Zr3Ti3Ge2Si (P-62m)
functional: DFT-r2SCAN
magnitude of CQ(Ti): 12.1 MHz
highest-frequency Ti NQR line: 2.41 MHz
Vzz(Ge): 3.61 ×10²¹ V/m²
electric field gradient asymmetry η at the germanium nucleus: 0.00
magnitude of CQ(Ge): 17.1 MHz
highest-frequency Ge NQR line: 2.85 MHz